DFT results

non-crystalline InGaZnO4, Ga atom (bonded to 4 O; 3.84 Å from the defect) at an O vacancy (charge +2; the missing O was bonded to 2 Ga and 1 Zn; nearest metals Zn at 1.9 Å, Ga at 2.1 Å, Ga at 2.7 Å, In at 3.6 Å and Ga at 3.8 Å) by r²SCAN (remark: not checked against measurements; a learned potential made the glass; includes a lasting rearrangement of the glass; without the cell's charged background, about 0.2 eV higher per unit of positive charge; with the core hole its sign may differ) => initial-state Ga 1s binding-energy shift (relative to its element's mean in the defect-free film) 0.03 eV, initial-state Ga 1s binding-energy shift (relative to the same atom without the defect) -0.17 eV